{"formula": "cleavage of the Ga–As bond by HF in water for the Ga(OH)2(H2O)-AsH2 cluster model of GaAs", "case": "6 additional explicit waters, etchant concentration 1 mol L⁻¹, via initial coordination of the entering ligand to the metal, not the lowest route located", "xc": "LC-ωPBE-D3(BJ)/SMD//B3LYP-D4", "remark": "this method missed its lab check; the metal has fewer neighbors than in many solids, so may react far more easily than its film; the metal may hold too few waters; ωB97M-V's barriers on metals are below measured ones", "ΔG‡ at 25 °C (maximum rise in G from the reactants or any prior minimum) [kJ/mol]": 65.5}
{"formula": "shorted capacitor of wurtzite Al0.67Sc0.33N (0001) on Ti-ended TiN(111) and under W(110)", "case": "8 cation planes thick, ordered alloy with zigzag chains of the rarer cation, rock-salt TiN and bcc W strained to fit the film, abrupt single-domain model, polarized toward the top interface, at the interface that the polarization points away from", "xc": "r2SCAN+rVV10", "remark": "not checked against measurements; the bottom electrode is strained by up to 5.6%", "areal density of Sc(film)–Ti(electrode) contacts [per nm²]": 14.5, "length of the shortest contact between scandium in the film and titanium in the electrode [angstrom]": 2.69, "average contact length d_avg from scandium in the film to titanium in the electrode [angstrom]": 3.18}
{"formula": "the aqueous cleavage of the B-O bond of BF2-OSi(OH)3 (a cluster model of borosilicate glass) by water (helped by NH3)", "case": "3 further explicit waters, etchant at 1 mol/L, associative path", "xc": "PBE0-D3(BJ)/SMD//B3LYP-D4", "remark": "this method missed its lab check; no saddle was found, so a constrained structure stands in for it", "G(TS3, B-O breaking) − ΣG(isolated reactants) at 25 °C [kJ/mol]": 1.3}
{"formula": "single oxygen vacancy near the interface between (100)-oriented orthorhombic HfO2 and the amorphous SiO2 beneath it", "case": "site 0.4 Å deep in the orthorhombic HfO2 layer from interface 2, bound to 2 Hf atoms", "xc": "HSE06 hybrid DFT", "remark": "one site in one model; this method missed its lab check", "isotropic Hf-177 hyperfine coupling constant of the atom with the largest spin density, charge state -1 [MHz]": -25.6}
{"formula": "SiMe3Cl adsorbed on GaAs(110), with one OH on each top Ga and one H on each top As", "case": "intact molecule, surface coverage 0.74 nm^-2", "xc": "r2SCAN+rVV10", "remark": "the surface is metastable, as it has a lower form; at best metastable, as a reacted form is lower in r2SCAN+rVV10", "shortest O-H···Cl hydrogen bond length, from surface H to acceptor Cl [angstrom]": 2.50, "largest change in Si-Cl bond length on adsorption [angstrom]": 0.040}
{"formula": "hydroxylated α-cristobalite SiO2(101) (single silanols, 4.9 OH/nm²)", "case": "surface O atom (bonded to Si, and to Sb of the adsorbate; 0.4 Å below the adsorbate-free surface's top heavy atom) beside the adsorbed product of the step O-Sb(OEt)2* + Se(SiMe3)2 → O-Sb(OEt)(Se(SiMe3))* + SiMe3(OEt) (earlier: Sb(OEt)3 binds at O-H and loses OEt as EtOH), surface concentration Γ = 0.61 nm⁻²", "xc": "r2SCAN+rVV10", "remark": "the product may have lower forms", "r(O-Si) [angstrom]": 1.60, "distance from surface O to the bonded Sb atom of the adsorbate [angstrom]": 1.95}
{"formula": "Mo((CH3)3CN)2Cl2(ads) → Mo((CH3)3CN)Cl2(ads) + (CH3)3CN(ads) on the Mo(110) surface precovered with 6.8 Cl atoms per nm²", "case": "1.75 nm² of surface per periodic cell", "xc": "harmonic transition-state theory on r2SCAN+rVV10//rev-vdW-DF2", "remark": "the same calculation in rev-vdW-DF2 missed its lab check on clean surfaces' barriers; a ligand has nearly left the adsorbed molecule; may be too fast, as any rise to the separated fragments isn't counted", "decadic logarithm of the forward rate coefficient in s⁻¹ at 200 °C": 4.5, "decadic logarithm of the forward rate coefficient in s⁻¹ at 300 °C": 5.9, "decadic logarithm of the forward rate coefficient in s⁻¹ at 400 °C": 6.8}
{"formula": "bilayer of PtSSe (Se-Pt-S from the bottom) on H-MoTe2 sliding from AbA BcA to AbA CaB stacking", "case": "stacking order: bottom → top, anions: uppercase, in-plane lattices: strained to match", "xc": "DFT-LDA", "remark": "not checked against measurements; the LDA lacks long-range dispersion", "interlayer binding energy (in AbA BcA stacking) [meV/Å²]": 13.89}
{"formula": "MgO", "case": "diffusion of interstitial sulfur, path: the lowest for long-range travel, charge 0", "xc": "HSE06 hybrid DFT", "remark": "not checked against measurements", "Em [eV]": 1.11}
{"formula": "V_O in amorphous Ga-Zn-O (Ga:Zn = 1:1 at. ratio)", "case": "32 potential electron traps sampled, Fermi level at the conduction band bottom", "xc": "r2SCAN meta-GGA", "remark": "a learned potential made the glass; not checked against measurements", "share of sites most stable in charge state 0 [%]": 56, "share of sites most stable in charge state +2 [%]": 44}
{"formula": "breaking by HF2⁻ in the presence of NH4⁺, in water, of the Si-Si bond of an edge SiH2-Si on a ten-atom silicon cage capped with H (a (100)-face cluster model of silicon)", "case": "associative route in 1 M pre-associated etchant with 3 extra explicit solvent waters", "xc": "B3LYP-D4/C-PCM", "remark": "this method missed its lab check; rough, as its top isn't a saddle; B3LYP-D4 and ωB97M-V disagree, so the saddle may be misplaced", "Gibbs free energy at 25 °C of the upper point relative to the lower point (points taken from the ωB97M-V barrier) [kJ/mol]": 133.0}
{"formula": "amorphous ternary oxide containing gallium and zinc in a mole ratio of 2 to 1", "case": "Ga atom (bonded to 4 O; 3.03 Å from the defect) at interstitial H (charge -1; as a hydroxyl; nearest metals Ga at 2.4 Å, Zn at 2.4 Å, Zn at 2.5 Å, Ga at 3.0 Å and Ga at 3.4 Å)", "xc": "r2SCAN meta-GGA", "remark": "such values missed their lab check; a learned potential made the glass; metals trap two of the electrons; includes a lasting rearrangement of the glass", "quadrupole interaction constant C_Q of the ⁷¹Ga nucleus [MHz]": -10.0, "EFG asymmetry parameter η": 0.66}